DFT results

Hf3Cr2Mn7 (C2/m), neutral Hf monovacancy (16-fold site), 36-atom simulation cell | GGA-PBEsol | mean outward shift of the defect site's first shell of neighbours -0.034 Å | largest shift of a host atom 0.178 Å
Sr3CaFe4O12 (Amm2), neutral Sr monovacancy (site 1 of 3), 40-atom simulation cell | r2SCAN meta-GGA | mean outward shift of the defect site's first shell of neighbours 0.054 Å | largest shift of a host atom 0.116 Å
Ba2LaCo2TaO8 (P4/mmm), neutral O vacancy (next to 2 Co), 28-atom cell | r2SCAN meta-GGA | mean outward shift of the defect site's first shell of neighbours 0.017 Å | largest shift of a host atom 0.187 Å
ZrSHCl (R3m), neutral Cl monovacancy, 28-atom simulation cell | r²SCAN+D3(BJ) | mean outward shift of the defect site's first shell of neighbours -0.052 Å | largest shift of a host atom 0.169 Å
ScTl2BiS4 (P2/m), neutral S on the Bi site, 32-atom simulation cell | r2SCAN meta-GGA | mean outward shift of the defect site's first shell of neighbours -0.029 Å | largest shift of a host atom 0.343 Å
α-EuB3O6, neutral O monovacancy (site 2 of 3), 40-atom simulation cell | GGA-PBEsol | mean outward shift of the defect site's first shell of neighbours 0.382 Å | largest shift of a host atom 0.886 Å
Sc7As2Te2 (Imm2), neutral Te monovacancy (8-fold site), 33-atom simulation cell | r2SCAN meta-GGA | mean outward shift of the defect site's first shell of neighbours -0.025 Å | largest shift of a host atom 0.158 Å
Pt12AuSb3 (P4/mmm), neutral Pt monovacancy (site 1 of 5), 32-atom simulation cell | r2SCAN meta-GGA | mean outward shift of the defect site's first shell of neighbours -0.026 Å | largest shift of a host atom 0.077 Å
Ba2CuBiO6 (I4/mmm), neutral Cu vacancy, 40-atom cell | r2SCAN meta-GGA | mean outward shift of the defect site's first shell of neighbours 0.142 Å | largest shift of a host atom 0.168 Å
SnGe4S4Se (Cm), neutral Ge monovacancy (site 1 of 4), 30-atom simulation cell | r²SCAN+rVV10 | mean outward shift of the defect site's first shell of neighbours 0.325 Å | largest shift of a host atom 0.633 Å
HfSn3SSe7 (P3m1), neutral Se monovacancy (site 4 of 7), 36-atom simulation cell | r²SCAN+D3(BJ) | mean outward shift of the defect site's first shell of neighbours 0.059 Å | largest shift of a host atom 0.569 Å
Pb7Se2Te5 (P-1), neutral Se on the Te site (site 1 of 3), 28-atom simulation cell | GGA-PBEsol | mean outward shift of the defect site's first shell of neighbours -0.099 Å | largest shift of a host atom 0.114 Å
Ga2Al2As3Sb (P3m1), neutral Sb-on-As antisite (next to 1 Al and 3 Ga), 32-atom cell | r2SCAN meta-GGA | mean outward shift of the defect site's first shell of neighbours 0.114 Å | largest shift of a host atom 0.145 Å
CoPd2Ni9 (P4/mmm), neutral Ni monovacancy (site 2 of 4), 48-atom simulation cell | r2SCAN meta-GGA | mean outward shift of the defect site's first shell of neighbours -0.020 Å | largest shift of a host atom 0.084 Å
K4ThO4 (C2/m), neutral K monovacancy (5-fold site), 27-atom simulation cell | r2SCAN meta-GGA | mean outward shift of the defect site's first shell of neighbours 0.131 Å | largest shift of a host atom 0.189 Å
LaAlGeO5 (C2/c), neutral La vacancy, 32-atom cell | HSE06 hybrid DFT | mean outward shift of the defect site's first shell of neighbours 0.104 Å | largest shift of a host atom 0.369 Å
CuGaSi2O6 (R3), neutral Ga on the Cu site, 40-atom simulation cell | r2SCAN meta-GGA | mean outward shift of the defect site's first shell of neighbours 0.063 Å | largest shift of a host atom 0.131 Å
Zn6S4SeTe (Cm), neutral Te on the Zn site (site 4 of 6), 36-atom simulation cell | HSE06 hybrid DFT | mean outward shift of the defect site's first shell of neighbours 0.246 Å | largest shift of a host atom 0.356 Å
Mg4Pd3In (P4/mmm), neutral In-on-Pd antisite (site 1 of 3), 32-atom cell | r2SCAN meta-GGA | mean outward shift of the defect site's first shell of neighbours 0.139 Å | largest shift of a host atom 0.139 Å
In2Ga2SSe3 (P3m1), neutral Se vacancy (site 5 of 6), 48-atom cell | r²SCAN+D3(BJ) | mean outward shift of the defect site's first shell of neighbours -0.261 Å | largest shift of a host atom 0.496 Å
Zr4InC2Se (P-6m2), neutral In on the Se site, 32-atom simulation cell | r2SCAN meta-GGA | mean outward shift of the defect site's first shell of neighbours 0.101 Å | largest shift of a host atom 0.110 Å
HfPtS4 (P-3m1), neutral Pt monovacancy, 24-atom simulation cell | r²SCAN+D3(BJ) | mean outward shift of the defect site's first shell of neighbours -0.155 Å | largest shift of a host atom 0.844 Å
SrAl3Si (I4mm), neutral Sr vacancy, 45-atom cell | r2SCAN meta-GGA | mean outward shift of the defect site's first shell of neighbours -0.045 Å | largest shift of a host atom 0.084 Å
In2BiSbTe4 (P2/m), neutral In vacancy (site 2 of 2), 32-atom cell | r2SCAN meta-GGA | mean outward shift of the defect site's first shell of neighbours -0.012 Å | largest shift of a host atom 0.101 Å